formula; symmetry; system; theory; remark; result
cubic Nb; Im-3m, cubic; substitutional In on the Nb site at the 1/2⟨111⟩ screw dislocation, 1/2⟨111⟩ dislocation, line along ⟨111⟩, one defect every 8.5 Å along the dislocation; PBEsol; "the same calculation in r2SCAN missed its lab check in other metals; only the best place tried, as it's hardly bound or is repelled"; binding energy to the dislocation (positive if they attract) -0.10 eV
amorphous InGaZnO_x (In/Ga/Zn molar ratio 1/4/1); -; "O atom (bonded to 3 Ga; 2.70 Å from the defect) at an O vacancy (charge +2; the missing O was bonded to 3 Ga; nearest metals Ga at 1.6 Å, Ga at 2.3 Å, Ga at 3.0 Å, Ga at 3.2 Å and Ga at 3.3 Å)"; LAK on r2SCAN geometries; "such values missed their lab check; a learned potential made the glass; includes a lasting rearrangement of the glass"; quadrupole coupling C_Q of ¹⁷O 5.19 MHz
a-In-Ga-O (cation ratio In:Ga = 2:1); -; "In atom (bonded to 6 O; 2.75 Å from the defect) at interstitial H (charge +1; as a hydroxyl; nearest metals In at 2.6 Å, In at 2.6 Å, In at 2.8 Å, Ga at 2.8 Å and Ga at 3.0 Å)"; HSE06 on r2SCAN geometries; "such values missed their lab check, which had only other elements; a learned potential made the glass"; quadrupole coupling C_Q of ¹¹⁵In 191 MHz
gaseous C2F3Cl; -; name: chlorotrifluoroethylene; G0W0@ωB97X-D3(BJ)//ωB97X-D3(BJ); -; "binding energy of occupied level 7 (counted from the highest, with levels of like energy grouped) 17.4 eV; binding energy of occupied level 8 (counted from the highest, with levels of like energy grouped) 18.0 eV; binding energy of occupied level 9 (counted from the highest, with levels of like energy grouped) 19.0 eV"